First-principles data

[LDA] Ir₃Mg₂Zn₆, slab model of the (100) surface, about 9 Å thick (on the ordered crystal's own axes), with In for the outermost Mg: N(E) within ~0.2 eV of E_F = 0.477 states/eV per atom
[HSE12s] MoN₂Zr (space group R3̄, #148), Hf substituting for Zr (site 2 of 2), 1 in 12: N(E) within ~0.4 eV of E_F = 0.231 states/eV per atom
[TASK] Rh3S8 (space group R-3): N(E) within ~0.4 eV of E_F = 0.331 states/eV per atom
[HSE06] CdGaAsS (space group R3m), (11-20) surface, 4.0 Å film: surface energy = 0.39 J m-2
[HISS] ordered AlP₀.₆As₀.₄ (1 0 0) surface (space group C2, #5), 13.2 Å film (remark: doubtful: it includes the strain energy of another functional's geometry): surface energy = 1.73 J m-2
[HSE06] CdCl₆IrRb (112̄0) surface (space group P312, #149), 13.0 Å film: surface energy = 0.34 J m-2
[PBEsol] FeIn₄Ir₅ (space group P4/mmm, #123) (remark: without LO-TO splitting): ω_max(Γ) = 249 cm^-1
[PBEsol] Au₃Ge₂ (0 1 0) surface (space group P1̄, #2), 15.8 Å film: surface energy = 0.67 J m-2
[PBEsol] MoSi2-type AlAu₂ (space group I4/mmm, #139), Mn substituting for Al, 1 in 9: a = 3.312 Å, c lattice constant = 8.815 Å, average distance from the dopant site to its 14 nearest neighbors = 2.927 Å, per-atom volume change ΔV/V_0 = -0.090 %
[optB86b-vdW] tricobalt nitride (space group P6₃22, #182): N(E) within ~0.4 eV of E_F = 1.280 states/eV per atom, near-E_F spin polarization = -41.01 %, maximum local spin moment = 0.806 μB
[SG4] Ga₃RhSn₂Y₃, slab model of the (101̄0) surface, about 12 Å thick (on the ordered crystal's own axes): workfunction = 3.31 eV
[PBEsol] UOS (space group P4/nmm), (100) surface, 9.4 Å film: maximum local spin moment = 1.748 μB
[r²SCAN+rVV10] vacancy-ordered double perovskite potassium hexachlorotitanate(IV) (space group Fm3̄m, #225), (1 1 1) slab, 5.6 Å film: theoretical direct gap E_g,dir = 2.578 eV
[HSE06] AsCsH₂ (0 1 0) surface (space group Cm, #8), 11.9 Å film: surface energy = 0.12 J m-2
[r²SCAN+SOC] Nb2Ru (space group P-3m1), (10-10) surface, 11.7 Å film: workfunction = 3.86 eV
[HSEsol] BaS₃Sn (0 1 0) surface (space group Pnma, #62), 7.9 Å film: theoretical energy gap = 2.38 eV
[r²SCAN+SOC] CuGa₄Pt₃Y₂ (space group P4̄m2, #115), neutral native Y interstitial, 30-atom cell, from the pure elements (remark: doubtful: it includes the strain energy of another functional's geometry): formation enthalpy = 1.50 eV
[r²SCAN+SOC] PdRuZr₄ (space group P4/mmm, #123): N(E) within ~0.4 eV of E_F = 0.761 states/eV per atom
[PBEsol] Al₄Co₄Ir₂NiPtTi₄ (space group I4̄2m, #121): near-E_F spin polarization = 12.08 %, maximum local spin moment = 0.844 μB, Ti₂IrCo₂PtAl₂–Ti₂IrCo₂NiAl₂ mixing energy (P4̄m2 endmembers as reference) = 0.414 meV/atom
[HSE06] V3Ag2SbS6 (space group P31m), P substituting for S (3-fold site), 1 in 18: N(E) within ~0.4 eV of E_F = 0.394 states/eV per atom
[BLYP] Sn3Ge3Se4Te2 (space group Cm), As substituting for Te (next to 4 Ge and 2 Sn), 1 in 6: theoretical largest spacing between adjacent energy levels near the Fermi level = 0.222 eV, theoretical electronic gap between occupied and empty levels = 0.000 eV
[HSE06] ordered Hg₀.₅Zn₀.₅S₀.₅Se₀.₅ (space group Pm, #6): theoretical largest spacing between adjacent energy levels near the Fermi level = 0.982 eV, theoretical electronic gap between occupied and empty levels = 0.982 eV
[HSE06] ordered Mg₀.₄Cd₀.₆S₀.₈Te₀.₂ (space group R3m, #160), neutral missing Mg atom (next to 1 S and 3 Te), 40-atom cell (remark: doubtful): theoretical largest spacing between adjacent energy levels near the Fermi level = 0.995 eV, total spin moment m_s of the cell = 0.500 μB, maximum local spin moment = 0.126 μB
[r²SCAN] Au₃Bi₅Sb (101̄0) surface (space group P31m, #157), 5.9 Å film: N(E) within ~0.2 eV of E_F = 0.471 states/eV per atom